DFT results

According to HSE06+SOC, Ba5Hf4S13 in I4/mmm has a undoped conductivity over relaxation time (900 K) of 0.0027 ×10¹⁸ per Ω m s.

At the r²SCAN level, Zr$_3$PtCu$_2$Al$_3$ in No. 189 shows a resistivity at 300 K (a) of 75 μΩ cm and a resistivity at 300 K (c) of 28 μΩ cm.

At the r²SCAN+SOC level, Au1 Cl1 Te2 in #63 (remark: The undoped crystal's own electrons and holes change the coefficient by 10 μV/K or more up to 10²⁰ per cm³ at 300 K, up to 10²⁰ at 600 K and up to 10²⁰ at 900 K, and the second set's often at heavier doping and lower temperature too. Those values, of which some even have their sign reversed, hang on the overlap, and on giving electrons and holes the same relaxation time. r2SCAN can close a real gap. HSE06 gives these bands no gap) shows a undoped Seebeck coefficient with scattering by density of states (300 K) of 51 μV/K, a undoped Seebeck coefficient with scattering by density of states (600 K) of 69 μV/K and a undoped Seebeck coefficient with scattering by density of states (900 K) of 65 μV/K.

According to HSE06, the P 2p3/2 level in ordered In$_{0.5}$Al$_{0.5}$P in No. 122 has a binding energy from the valence band top of 127.48 eV.

At the r²SCAN+SOC level, holes in ZnInGaSe2S2 in P1 shows a highest power factor over relaxation time (300 K) of 12 ×10¹⁰ W/(m K² s), a highest power factor over relaxation time (600 K) of 31 ×10¹⁰ W/(m K² s) and a highest power factor over relaxation time (900 K) of 46 ×10¹⁰ W/(m K² s).

According to r²SCAN+rVV10, AlSiTe$_3$ in No. 162 has an energy above hull of 0.0 meV/atom, a cohesive energy of 3.54 eV/atom, a density of 4.99 g/cm³ and a formation energy with spin-orbit coupling of -0.318 eV/atom.

According to r²SCAN, AgCuSc$_2$O$_4$ in No. 187 has an isochoric specific heat at 298 K of 0.486 J/(g K).

According to r²SCAN+SOC, SnP3 in R-3m (remark: The undoped crystal's own electrons and holes change the coefficient by 10 μV/K or more up to 10²¹ per cm³ at 300 K, up to 10²¹ at 600 K and up to 10²¹ at 900 K, and the second set's often at heavier doping and lower temperature too. Those values hang on the overlap, and on giving electrons and holes the same relaxation time. r2SCAN can close a real gap. HSE06 gives these bands no gap) has a undoped conductivity over relaxation time (a, 300 K) of 210 ×10¹⁸ per Ω m s, a undoped conductivity over relaxation time (a, 600 K) of 210 ×10¹⁸ per Ω m s, a undoped conductivity over relaxation time (a, 900 K) of 210 ×10¹⁸ per Ω m s, a undoped conductivity over relaxation time (c, 300 K) of 410 ×10¹⁸ per Ω m s, a undoped conductivity over relaxation time (c, 600 K) of 410 ×10¹⁸ per Ω m s and a undoped conductivity over relaxation time (c, 900 K) of 410 ×10¹⁸ per Ω m s.

According to r²SCAN, Sr$_2$PrSbO$_6$ in No. 14 (at 300 K) has a lattice thermal conductivity (a) of 2.4 W/(m K), a lattice thermal conductivity (b) of 2.4 W/(m K) and a lattice thermal conductivity (c) of 2.3 W/(m K).

At the r²SCAN+rVV10 level, Cd$_2$Ge$_2$As$_3$P in No. 5 shows a vibrational free energy (50 K) of 32 meV/atom, a vibrational free energy (100 K) of 27 meV/atom, a vibrational free energy (200 K) of 6 meV/atom, a vibrational free energy (298 K) of -25 meV/atom, a vibrational free energy (600 K) of -164 meV/atom and a vibrational free energy (1000 K) of -407 meV/atom.

According to r²SCAN, HfZrO$_4$ in No. 2 has an electronic permittivity of 4.70, an ionic permittivity of 14.1, a refractive index of 2.17, a birefringence of 0.089, a reflectance below the gap of 0.136 and an electronic polarisability of 9.23 Å³ per formula unit.

At the r²SCAN+SOC level, NaTlO2 in R-3m (remark: The undoped crystal's own electrons and holes change the coefficient by 10 μV/K or more up to 10¹⁹ per cm³ at 900 K, and the second set's often at heavier doping and lower temperature too. Those values hang on the gap, and on giving electrons and holes the same relaxation time. r2SCAN usually makes a gap too narrow. HSE06 gives these bands a gap of 1.80 eV) shows a undoped carriers of each sign (600 K) of 5e+15 per cm³ and a undoped carriers of each sign (900 K) of 3e+17 per cm³.

At the r²SCAN level, BaAgF$_4$ in No. 140 shows an energy of formation of -2.8 eV per atom.

According to r²SCAN+U, Ni$_3$TeO$_6$ in No. 146 (at 300 K) has a frequency below which heat is carried in 100 nm grains (50%) of 102 cm-1 and a frequency below which heat is carried in 100 nm grains (90%) of 189 cm-1.

At the r²SCAN level, Zn2TiO4 in P4322 shows a vibrational free energy (50 K) of 63 meV/atom, a vibrational free energy (100 K) of 62 meV/atom, a vibrational free energy (200 K) of 52 meV/atom, a vibrational free energy (298 K) of 36 meV/atom, a vibrational free energy (600 K) of -52 meV/atom and a vibrational free energy (1000 K) of -225 meV/atom.

According to r²SCAN, huntite-type neodymium aluminum borate has a strongest infrared line of 1230 cm-1, a strongest infrared line's intensity of 4055 km/mol, a total infrared intensity of 18122 km/mol and a highest polar longitudinal frequency of 1472 cm-1.